DFT results

Calculations on BaCu2Mg (R-3m) with r²SCAN yield a mean net atomic charge of Ba from Bader analysis of 1.11 e, a mean net atomic charge of Mg from Bader analysis of 1.34 e and a mean net atomic charge of Cu from Bader analysis of -1.23 e.

With r²SCAN, we obtain for Ba8BiIn2 (C2/m) an enthalpy of formation of -0.50 eV per atom.

With r²SCAN, we obtain for HfN8Ti7 (Fm-3m) an imaginary dielectric function ε2 (interband only) at 3 eV of 1.7 and an imaginary dielectric function ε2 (interband only) at 5 eV of 6.3.

Calculations on In2Ni9Ta (P4/mmm) with r²SCAN yield a Curie temp. of 42 K, a mean-field ordering temperature of 64 K, a Weiss temperature of 62 K and a magnon bandwidth of 282 meV.

Calculations on AsAuPd5 (P4/mmm) with r²SCAN yield an enthalpy of formation of -0.26 eV per atom.

With r²SCAN, we obtain for Mg15Sr2Zn2 (R-3m) a spectral reflectance R(λ) at 450 nm of 81 %, a spectral reflectance R(λ) at 550 nm of 81 %, a spectral reflectance R(λ) at 633 nm of 81 % and a spectral reflectance R(λ) at 650 nm of 80 %.

With r2SCAN+U+rVV10 shifted to the HSE06 gap, we obtain for KMoCl6 (Cm) a refractive index at 589 nm in a direction 33° from the b axis of 2.65, a 589 nm refractive index for polarization 33° off the c-axis of 2.68 and a principal refractive index at 589 nm (38° from a) of 3.37.

Calculations on CdO11P4 (P-1) with r²SCAN yield an electron effective mass along an axis tilted 7 degrees from [110] of 0.55 m₀, an electron effective mass at 18° from the normal to the ab plane of 0.56 m₀ and an electron effective mass along an axis tilted 17 degrees from [1−10] of 0.57 m₀.

Calculations on LaPRu (P213) with r²SCAN yield an imaginary dielectric function ε2 (interband only) at 0.5 eV of 33, an imaginary dielectric function ε2 (interband only) at 0.75 eV of 27, an imaginary dielectric function ε2 (interband only) at 1 eV of 29, an imaginary dielectric function ε2 (interband only) at 1.25 eV of 26, an imaginary dielectric function ε2 (interband only) at 1.5 eV of 39 and an imaginary dielectric function ε2 (interband only) at 2 eV of 23.

With r²SCAN, we obtain for Ag3Bi4O12 (Im-3) a mean Bader atomic volume of silver of 14.6 Å^3, a mean Bader atomic volume of bismuth of 15.6 Å^3 and a mean Bader atomic volume of oxygen of 13.9 Å^3.

Calculations on Ni4Pt3V2 (C2/m) with r²SCAN yield an ε1 at 633 nm of -12 and a dielectric loss factor ε″ at 633 nm wavelength of 48.

With r2SCAN+U+rVV10 shifted to the HSE06 gap, we obtain for CoMnO4 (Pmc21) a refractive index extrapolated to infinite wavelength of 2.67, an optical dielectric constant of 7.12, a 589 nm refractive index of 2.92, a static electronic birefringence of 0.582, a refractive-index anisotropy at 589 nm of 0.696 and a threshold energy for direct absorption of 1 per micrometer of 2.79 eV.

With r²SCAN, we obtain for L10 HgPt an orbital-resolved DOS at EF for Pt 5d (eV⁻¹ per Pt atom) of 0.20 and an orbital-resolved DOS at EF for Hg 5d (eV⁻¹ per Hg atom) of 0.021.

Calculations on As2BiSe3Y6 (C2/m) with r2SCAN+rVV10 yield a width of the hyperbolic frequency range of 0.00 eV and an interband ε2 averaged over 800–2500 nm of 10.

With r²SCAN, we obtain for Ca2Ni6P3 (P-62m) an orbital-resolved DOS at EF for Ca 3d (eV⁻¹ per Ca atom) of 0.21, an orbital-resolved DOS at EF for Ni 3d (eV⁻¹ per Ni atom) of 0.45 and an orbital-resolved DOS at EF for P 3p (eV⁻¹ per P atom) of 0.23.

With r²SCAN, we obtain for Ca3Ir4Mg7 (C2/m) a worst-axis ρ0λ of 40.5 ×10⁻¹⁶ Ω m².

Calculations on P2Rb4Se9 (C2/c) with r2SCAN+rVV10 yield a Pugh's ratio B/G of 1.99, a longitudinal speed of sound of 2.65 km s⁻¹, a transverse sound velocity of 1.46 km s⁻¹, an average sound speed v_avg of 1.62 km s⁻¹, a characteristic Debye temperature Θ of 152 K and an amorphous limit of the lattice thermal conductivity of 0.31 W m-1 K-1.

With r²SCAN, we obtain for Au2Ca8Rh (C2/m) a mean net atomic charge of Ca from Bader analysis of 1.16 e, a mean net atomic charge of Rh from Bader analysis of -3.53 e and a mean net atomic charge of Au from Bader analysis of -2.88 e.

With r²SCAN, we obtain for Cu3Ga4RuY2 (P-4m2) a mean Bader atomic volume of yttrium of 15.7 Å^3, a mean Bader atomic volume of ruthenium of 20.8 Å^3, a mean Bader atomic volume of copper of 16.4 Å^3 and a mean Bader atomic volume of gallium of 17.0 Å^3.

Calculations on Mg2RaS3 (Immm) with r²SCAN yield a NN Mg–S separation of 2.47 Å and a NN Ra–S separation of 3.36 Å.

With r²SCAN, we obtain for MnPaPb2S5 (Cmc21) a principal component of the electric field gradient at the manganese site of 4.23 ×10²¹ V/m², an asymmetry parameter η of the Mn EFG tensor of 0.67, a modulus of the manganese nuclear quadrupole coupling e²Qq/h of 33.8 MHz and a highest NQR transition frequency for Mn of 9.44 MHz.

With HSE06, we obtain for Li8MnO6 (R-3) a calculated minimum direct band gap of 4.07 eV.

Calculations on O24P6Sn5 (R-3) with r²SCAN yield a bulk elastic modulus of 71 GPa.

Calculations on Cr5Mn3O16 (Cm) with r2SCAN+U yield a Mn 3d PDOS per atom integrated over occupied states of 4.8, an occupied Mn 3d band center relative to the Fermi level of -4.41 eV, a Cr 3d PDOS per atom integrated over occupied states of 3.9, an occupied Cr 3d band center relative to the Fermi level of -3.19 eV, an O 2p PDOS per atom integrated over occupied states of 4.8 and an occupied O 2p band center relative to the Fermi level of -3.54 eV.

Calculations on Ag4Au2Sr3 (C2/m) with r²SCAN yield a bare conduction-electron plasma energy Ep of 4.72 eV, a minimum unscreened plasma energy over polarizations of 3.74 eV, a lowest plasmon excitation energy of 7.02 eV, a plasmonic quality factor −ε1/ε2 at 633 nm of 0.44, a total solar absorptance of an opaque surface of 39 % and a T_lum (film thickness 10 nm) of 37 %.

With r²SCAN, we obtain for Cr3Ir4V (I4/mmm) an elastic constant C11 of 349 GPa, an elastic constant C12 of 164 GPa, an elastic constant C13 of 190 GPa, an elastic constant C33 of 372 GPa, an elastic constant C44 of 175 GPa and an elastic constant C66 of 202 GPa.

With r2SCAN+rVV10, we obtain for C2H6N8O4 (P-1) a splitting of the top two valence bands of 0.00 eV.

With r²SCAN, we obtain for Ag4S5Sb (I4/m) an elastic constant C16 of 3.9 GPa.

With r²SCAN, we obtain for NbPd3Zn2 (P4/mmm) a NN Pd–Zn separation of 2.63 Å and a NN Nb–Pd separation of 2.84 Å.

With r2SCAN+U, we obtain for LiNiO2 (P21/c) an effective mass of holes in the b direction of 1.0 m₀, a hole eff. mass (5° from ab-plane normal) of 1.3 m₀ and a mh* (5° from a) of 2.6 m₀.

Calculations on C9H14O5 (P21) with r2SCAN+rVV10 shifted to the HSE06 gap yield a refractive index extrapolated to infinite wavelength of 1.56, an optical dielectric constant of 2.43, a 589 nm refractive index of 1.57, a static electronic birefringence of 0.038, a refractive-index anisotropy at 589 nm of 0.040 and a Vd of 71.

Calculations on B8Ba4O19Te (Cc) with r²SCAN yield a Te 5p PDOS per atom integrated over occupied states of 1.3, a mean energy of the filled tellurium 5p states measured from the valence band edge of -5.36 eV, an O 2p PDOS per atom integrated over occupied states of 5.0 and a mean energy of the filled oxygen 2p states measured from the valence band edge of -2.73 eV.